Computed values

When double-layer PtS2 with a 180° interlayer rotation and atomic planes stacked AbC CbA from bottom to top (at +4% biaxial strain, sites lettered from the bottom, anions in capitals) is calculated with r2SCAN+rVV10 (remark: not checked against measurements), the energy relative to AbC AcB stacking is 122.34 meV per unit cell and the interlayer spacing between the facing atomic planes is 3.726 Å.
When double-layer SnSe2 with a 180° interlayer rotation and atomic planes stacked AbC CbA from bottom to top (sites lettered from the bottom, anions in capitals) is calculated with LDA (remark: not checked against measurements), the energy relative to AbC AcB stacking is 114.89 meV per unit cell and the interlayer spacing between the facing atomic planes is 3.745 Å.
We ran rev-vdW-DF2 on the midpoint configuration between AbC AcB and AbC BaC in antiparallel-stacked bilayer HfSe2 (sites lettered from the bottom, anions in capitals) (remark: not checked against measurements; sensitive to the choice of valence shells) and found that its energy relative to AbC AcB stacking is 13.09 meV per unit cell and its interlayer spacing between the facing atomic planes is 3.202 Å.
When the midpoint configuration between AbC AcB and AbC BaC in antiparallel-stacked bilayer SnS2 (at -2% biaxial strain, sites lettered from the bottom, anions in capitals) is calculated with optB86b-vdW (remark: not checked against measurements; sensitive to the choice of valence shells), the energy relative to AbC AcB stacking is 16.32 meV per unit cell and the interlayer spacing between the facing atomic planes is 3.120 Å.
When double-layer HfS2 with a 180° interlayer rotation and atomic planes stacked AbC CbA from bottom to top (sites lettered from the bottom, anions in capitals) is calculated with optB86b-vdW (remark: not checked against measurements; sensitive to the choice of valence shells), the energy relative to AbC AcB stacking is 60.09 meV per unit cell and the interlayer spacing between the facing atomic planes is 3.490 Å.
We ran optB86b-vdW on an antiparallel bilayer of SnS2 on HfS2 in AbC CbA stacking (sites lettered from the bottom, anions in capitals, strained to a common lattice) (remark: not checked against measurements; sensitive to the choice of valence shells) and found that its energy relative to AbC AcB stacking is 73.06 meV per unit cell and its interlayer spacing between the facing atomic planes is 3.566 Å.
When double-layer PtSe2 with a 180° interlayer rotation and atomic planes stacked AbC CbA from bottom to top (at +2% biaxial strain, sites lettered from the bottom, anions in capitals) is calculated with r2SCAN+rVV10 (remark: not checked against measurements), the energy relative to AbC AcB stacking is 125.46 meV per unit cell and the interlayer spacing between the facing atomic planes is 3.840 Å.
We ran optB86b-vdW on an anti-aligned PtSe2-on-HfS2 bilayer in the AbC BaC registry (sites lettered from the bottom, anions in capitals, strained to a common lattice) (remark: not checked against measurements; sensitive to the choice of valence shells) and found that its energy relative to AbC AcB stacking is 15.17 meV per unit cell and its interlayer spacing between the facing atomic planes is 3.082 Å.